First-principles data

LaBiAl2O6 in R3, neutral O vacancy, O-rich / r²SCAN / formation energy E$_{f}$ 5.5 eV
Ca$_{2}$Pd$_{7}$Al (112) surface in P4/mmm, No. 123 / r²SCAN / work function 3.6 eV
CsTh$_{2}$Te$_{3}$ in P6$_{3}$/mmc, No. 194 / r²SCAN / incompressibility 34 GPa
SrCu$_{4}$As$_{2}$ in R-3m, No. 166 / r²SCAN / ΔE$_{f}$ -0.4 eV/atom
Na$_{2}$Nb$_{3}$O$_{6}$ in P6$_{3}$/mcm, No. 193 / SCAN / crystal density 5.36 g/cm^3 / total density of states (TDOS) at E$_{F}$ 0.18 per eV per atom
Cs$_{3}$Ta$_{18}$W$_{12}$Sn$_{2}$Sb$_{4}$ in C2/m, No. 12 / r²SCAN+rVV10 / cell volume per atom 21 Å³ per atom
Hf$_{3}$MnHg$_{2}$ in P4/nmm, No. 129 / r²SCAN / largest local moment 3.65 Bohr magnetons / volume magnetization μ$_{0M}$ 0.00 T / abs((N_↑ − N_↓)/(N_↑ + N_↓)) at E$_{F}$ 0.00 % / energy advantage of parallel spin alignment over the best alternative arrangement -91 meV per magnetic atom
Ni5Zn2B2As in P4/mbm / r²SCAN / incompressibility 178 GPa
La$_{2}$(CN$_{2}$)$_{3}$ in C2/m, No. 12 / HSE06 / theoretical minimum direct energy gap 3.83 eV
KNiO$_{2}$ in C2/m, No. 12 / r²SCAN+U / crystal density 3.14 g/cm^3
SrBe$_{4}$O$_{5}$ in Pnna, No. 52 / HSE06 / theoretical minimum direct energy gap 6.32 eV
ZnAlSbTe in Cc, No. 9 / r²SCAN+rVV10 / shear modulus G 27 GPa / modulus of elasticity 70 GPa
Cs$_{2}$CdGeSe$_{4}$ in I-42m, No. 121 / HSE06+D3 / ΔE$_{f}$ -1.0 eV/atom
Pd$_{4}$Sb (001) surface in I4/m, No. 87 / r²SCAN / surface formation energy 1.3 J m-2
Ta3VOs4Ir4Zn4 in P-43m / r²SCAN / crystal density 17.10 g/cm^3 / decomposition energy ΔE$_{d}$ (compound minus competing phases) 18 meV atom⁻¹ / cohesive energy 6.39 eV/atom / total density of states (TDOS) at E$_{F}$ 0.06 per eV per atom
CsY$_{3}$F$_{10}$ in Fm-3m, No. 225 / r²SCAN / incompressibility 97 GPa
RbNaO in R-3m / HSE06 / theoretical minimum direct energy gap 2.61 eV
La$_{2}$Pd$_{3}$Hg$_{5}$ (101) surface in Ibam, No. 72 / r²SCAN / surface formation energy 0.8 J m-2
Al$_{3}$TeS$_{2}$ in Cm, No. 8 / HSE06 / theoretical band-gap energy 2.2 eV
NiGeO$_{2}$ (011) surface in P1, No. 1 / r²SCAN+U / surface formation energy 0.8 J m-2
Ho2OCl3 in C2/m / HSE06 (remark: without spin-orbit coupling) / electron complexity factor (HSE06) 1.5 / minimum eigenvalue of the electron effective mass tensor at the HSE06 level 1.34 m_0 / effective mass m* of electrons along the axis of largest mass from the HSE06 hybrid functional 30.86 m_0 / minimum vertical separation between the two lowest conduction bands near the CBM (HSE06) 0.57 eV / assured N$_{v}$*K* for electrons (HSE06) 1.4 / assured HSE06 electron DOS effective mass 2.31 m_0
K8Tl3Nb2O6F9 in I4/mmm / r²SCAN / shear modulus G 21 GPa / modulus of elasticity 56 GPa
CsLa$_{3}$Ir$_{3}$Si$_{10}$ in Pmmn, No. 59 / r²SCAN / crystal density 6.79 g/cm^3 / decomposition energy ΔE$_{d}$ (compound minus competing phases) 45 meV atom⁻¹ / cohesive energy 5.50 eV/atom / total density of states (TDOS) at E$_{F}$ 0.32 per eV per atom
perovskite CsCaH$_{3}$ (310) surface in Pm-3m, No. 221 / r²SCAN+rVV10 / surface formation energy 0.6 J m-2
Mg$_{15}$PtO$_{16}$ in P4$_{2}$/mmc, No. 131 / r²SCAN0 / crystal density 4.43 g/cm^3 / decomposition energy ΔE$_{d}$ (compound minus competing phases) 759 meV atom⁻¹
NaBaBP$_{2}$ in Fmmm, No. 69 / r²SCAN / theoretical band-gap energy 0.3 eV
ordered Mg$_{0.8}$Zn$_{0.2}$O in Immm, No. 71 / HSE06 (remark: or more) / minimum vertical separation between the two lowest conduction bands near the CBM (HSE06) 3 eV
Hf2Ni in I4/mcm / r²SCAN / charge-current spin polarization P$_{j}$ (majority spin positive) 0.00 % / lowest Drude plasma frequency in any crystal direction 1.87 eV / largest principal value of the plasma frequency tensor 2.29 eV / ρ$_{0λ}$ 29.4 10⁻¹⁶ Ω m² / best-axis resistivity scaling figure of merit ρ$_{0}$ × λ 24.0 10⁻¹⁶ Ω m² / resistivity times electron mean free path along the axis where the product is largest 33.2 10⁻¹⁶ Ω m²
CuIrTe2 in R-3m / r²SCAN+rVV10 / cell volume per atom 21 Å³ per atom
CaAl$_{3}$ (11-26) surface in R-3m, No. 166 / r²SCAN / work function 3.6 eV
Ta$_{2}$WPd in P4/nmm, No. 129 / r²SCAN / crystal density 16.30 g/cm^3 / decomposition energy ΔE$_{d}$ (compound minus competing phases) 0 meV atom⁻¹ / cohesive energy 7.24 eV/atom / total density of states (TDOS) at E$_{F}$ 0.69 per eV per atom
NbPd$_{2}$ in Immm, No. 71 / r²SCAN / cell volume per atom 16 Å³ per atom